{"compound": "OsNi2GaO6", "space_group": "P2_1/c", "method": "DFT (r2SCAN)", "maximum local spin moment [μ_B]": 2.070}
{"compound": "cubic perovskite KMnF3", "space_group": "Pm-3m", "system": "AFM, alternating (001) planes", "method": "DFT (PBE)", "maximum local spin moment [μ_B]": 4.891, "lab value": "KMnF3 (perovskite, Pm-3m): ordered moment 5.1 μB (for Mn, neutron diffraction)"}
{"compound": "Ca2MnO3F", "space_group": "P4/nmm", "method": "DFT (r2SCAN)", "maximum local spin moment [μ_B]": 3.650}
{"compound": "AgMnTlO3", "space_group": "Pnma", "method": "DFT (r2SCAN)", "maximum local spin moment [μ_B]": 2.940}